First-principles data

Crystal & Symmetry & Case & Theory & Remark & Result \\
\hline
LaRhNiGa2(100) surface & No. 129 & thickness t = 8.5 Å & HSE06 & doubtful: it includes the strain energy of another functional's geometry & surface energy per unit area 1.41 J/m2 \\
YScTe3 & P21/m & (010) surface, 6.3 Å film & GGA-PBEsol & - & ionization potential 5.06 eV \\
La2PtSi & No. 11 & - & r²SCAN & - & ΔHf -1.01 eV/atom \\
BaSr4Ca8(110) surface & No. 12 & thickness t = 15.5 Å & GGA-PBEsol & - & mean nearest-neighbour distance 3.865 Å; film thickness measured between the outermost atomic centers 14.73 Å; min. internuclear distance 3.750 Å \\